* gaseous GaMe, name: methylgallium: binary-encounter-Bethe (BEB) theory on Hartree-Fock orbitals with an ωB97M-V threshold (remark: not checked against measurements) total electron ionization cross section at 8 eV 0.0184 Å², total electron ionization cross section at 10 eV 0.581 Å², total electron ionization cross section at 12 eV 1.09 Å², total electron ionization cross section at 15 eV 1.88 Å², total electron ionization cross section at 20 eV 3.47 Å², total electron ionization cross section at 30 eV 5.31 Å²
* gaseous TaO(NH2), name: amidooxotantalum: binary-encounter-Bethe (BEB) theory on Hartree-Fock orbitals with an ωB97M-V threshold (remark: not checked against measurements; Hartree-Fock's electronic state may differ from DFT's; spin-contaminated) total electron ionization cross section at 8 eV 0.211 Å², total electron ionization cross section at 10 eV 0.896 Å², total electron ionization cross section at 12 eV 1.48 Å², total electron ionization cross section at 15 eV 2.57 Å², total electron ionization cross section at 20 eV 4.44 Å², total electron ionization cross section at 30 eV 6.84 Å²